Computed values

When Mn3FeB3C (Pm) is calculated with DFT (r2SCAN) (remark: doubtful: the cell and its end members may not have kept one structure), the mixing energy relative to Mn3FeB4 and Mn3FeC4 in the Pm structure is 32.45 meV per atom.